Simulation summary

[r2SCAN meta-GGA] scheelite-type scandium vanadate, vanadium-site Li, 1/10 substitution: total spin magnetic moment of the cell = 4 μ_B, max. atomic spin moment ms = 0.754 μ_B
[EV93] Mg₃BN₃ (magnesium boron nitride) (P4/mmm, no. 123), neutral Mg vacancy (5-fold site), simulation box of 56 atoms: total spin magnetic moment of the cell = 1.996 μ_B, max. atomic spin moment ms = 0.297 μ_B
[TASK] akimotoite (MgSiO3) (R-3), Sb substituting for Mg, 1 in 14: total spin magnetic moment of the cell = 0.992 μ_B, max. atomic spin moment ms = 0.429 μ_B
[DFT-LDA] Sc₂ZnSnN₄ (Pm, no. 6), neutral Sn vacancy, simulation box of 32 atoms (remark: doubtful: the moment doesn't fit the electron count, so bands are partly filled on this k-mesh): total spin magnetic moment of the cell = 2.517 μ_B, max. atomic spin moment ms = 0.377 μ_B
[r2SCAN meta-GGA] Mg₂BeCdS₄ (R3m, no. 160), neutral Be vacancy (site 1 of 2), simulation box of 64 atoms: total spin magnetic moment of the cell = 2 μ_B, max. atomic spin moment ms = 0.372 μ_B
[SCAN+rVV10] Y2NiGe3 (P6/mmm), Fe substituting for Ni, 1 in 4 (remark: doubtful): total spin magnetic moment of the cell = 2.01 μ_B
[r2SCAN meta-GGA] wurtzite-stannite Cu₂CdSiS₄, Cd-site Nb, 1/4 substitution: total spin magnetic moment of the cell = 1 μ_B, max. atomic spin moment ms = 0.653 μ_B
[DFT (PBEsol)] LaPS (Pnma), Si substituting for P, 12.5% Si (remark: doubtful): total spin magnetic moment of the cell = 0.250 μ_B, max. atomic spin moment ms = 0.044 μ_B
[DFT (PBEsol)] Ba₃SrTa₂O₉ (P-3m1, no. 164), Ta-site Zn, 1/4 substitution: total spin magnetic moment of the cell = 2.999 μ_B, max. atomic spin moment ms = 0.560 μ_B
[r2SCAN+rVV10] Pd₂P₂O₇ (palladium pyrophosphate) (C2/c, no. 15), Pd-site Ga (site 2 of 2), 1/8 substitution: total spin magnetic moment of the cell = 1 μ_B, max. atomic spin moment ms = 0.762 μ_B
[DFT (PBEsol)] TiSiC₂ (P3m1, no. 156), Si-site B, 1/9 substitution (remark: doubtful: the moment doesn't fit the electron count, so bands are partly filled on this k-mesh): total spin magnetic moment of the cell = 0.513 μ_B, max. atomic spin moment ms = 0.028 μ_B
[r2SCAN meta-GGA] cubic Laves phase YCo2 (Fd-3m), Ta substituting for Y, 1 in 8 (remark: doubtful: two programs disagree under PBEsol): total spin magnetic moment of the cell = 15.46 μ_B
[DFT (PBEsol)] Cu2ZnSnSe4 (I-42m), Li substituting for Sn, 1 in 4 (remark: doubtful: the moment doesn't fit the electron count, so bands are partly filled on this k-mesh): total spin magnetic moment of the cell = 0.526 μ_B, max. atomic spin moment ms = 0.027 μ_B
[DFT-LDA] In₄P₃Sb (Pmm2, no. 25), In-site Fe (next to 2 P and 2 Sb), 1/16 substitution (remark: doubtful: the moment doesn't fit the electron count, so bands are partly filled on this k-mesh): total spin magnetic moment of the cell = 3.478 μ_B, max. atomic spin moment ms = 2.958 μ_B
[r2SCAN+rVV10] YSc₂N₃ (Pmmn, no. 59), N-site C (next to 4 Sc and 2 Y), 8.33% C doping (remark: doubtful: the moment doesn't fit the electron count, so bands are partly filled on this k-mesh): total spin magnetic moment of the cell = 0.520 μ_B, max. atomic spin moment ms = 0.246 μ_B
[HSEsol] LaMnGe (P4/nmm, no. 129), neutral Mn-on-La antisite defect, simulation box of 24 atoms: total spin magnetic moment of the cell = 34.36 μ_B, max. atomic spin moment ms = 4.205 μ_B